crystal, symmetry, case, theory, remark, energy of substitution [eV]
CoNi2Cu3Al6, Cmmm, "Pt substituting for Ni, 1 in 4", r²SCAN, doubtful, -0.69
ilmenite nickel(II) titanate, -, "Ge substitutional on Ni (Ge_Ni), 1 in 8", r²SCAN, not the ground state, 1.43
AgCuHgGeTe4, I-4, "Na substituting for Hg, 1 in 5", r2SCAN+D3(BJ)-ATM+SOC, doubtful: it includes the strain energy of another functional's geometry, -1.04
FeSn2 (iron distannide), Fmmm, "Pb substitutional on Fe (Pb_Fe), 1 in 12", SOGGA, doubtful: it includes the strain energy of another functional's geometry, 3.01